Computed values

r2SCAN run on Ba3IrO6 [C2/m] finished: E_f = -2.2 eV atom⁻¹
r²SCAN+U, of the electrons alone, at long wavelengths run on WUO6 [P21] finished: Δn = 0.087, refractive index = 2.256
r2SCAN run on AlBe7Cu [I41md], spin-orbit: if heavy finished: lowest principal value of ρe-ph at 300 K from r2SCAN with any correction for spin-orbit interaction = 9.61 μΩ·cm, resistivity along the most resistive direction divided by that along the least resistive (r²SCAN, any spin-orbit correction included) = 1.50, phonon-limited resistivity at 77 K from the Ziman formula (r2SCAN, including any spin-orbit correction) = 0.47 μΩ·cm, temperature coefficient of the phonon-limited resistivity at 300 K = 0.511 % per K, Drude relaxation time at 300 K (r2SCAN, with any spin-orbit correction) = 22.8 fs, unscreened free-carrier plasma energy (r2SCAN meta-GGA, any SOC correction included) = 4.45 eV
r2SCAN run on Hf2Ti3GeO12 [Pc] finished: elastic shear modulus = 90 GPa, tensile modulus = 234 GPa
r2SCAN run on SnCu2S4 [R-3m] finished: crystallographic density Dx = 4.59 g/cc, formation energy ΔEcp relative to the most competing phases = 35 meV/atom, E_coh per atom = 3.63 eV atom⁻¹, electronic density of states at the Fermi level N(EF) = 0.26 per eV per atom
r²SCAN+rVV10 run on Sc3NaS4 [R-3m], (0001) slab finished: γ_surf = 0.8 J/m2
r²SCAN+rVV10 run on Sc3Si2B4 [P-62m] finished: E_f = -0.8 eV atom⁻¹
r2SCAN run on Pb3In3Mo2S4 [P3m1] finished: E_f = -0.4 eV atom⁻¹
r²SCAN+rVV10 run on Cu3AsS3 [R3c] finished: crystallographic density Dx = 4.88 g/cc, formation energy ΔEcp relative to the most competing phases = 72 meV/atom, E_coh per atom = 3.75 eV atom⁻¹; vs observed: Cu3AsS3 (I-43m): density = 4.5 g/cm³ (approximate)
r²SCAN, from the optical spectrum run on VTi7Mg4O16 [R-3m], wavelength: 633, thickness: 10 finished: Drude plasma energy ħω_p = 0.99 eV
r2SCAN run on Tl2Zn3Se4 [Pmc21] finished: elastic shear modulus = 16 GPa, tensile modulus = 41 GPa
r2SCAN run on AlMo2Ti [Fm-3m] (remark: the magnetic order is undecided) finished: magnetization M = 0.2 μ_B/atom
r²SCAN+rVV10 run on Ga6LiSi [R-3m], (11-20) slab finished: γ_surf = 1.0 J/m2
HSE06+D3 run on SnAlAuTe4 [C2] finished: calculated min. direct gap = 0.66 eV, crystallographic density Dx = 6.62 g/cc, formation energy ΔEcp relative to the most competing phases = 89 meV/atom
HSE06 run on Sb2TeSe2 [Pnma] finished: calculated band gap = 1.0 eV
G0W0@r²SCAN run on CdTe3 [Im-3m] finished: hot-electron lifetime at 2 eV (G0W0) = 6.5 fs, electron IMFP at 2 eV (G0W0) = 6.7 nm, electron IMFP at 5 eV (G0W0) = 3.1 nm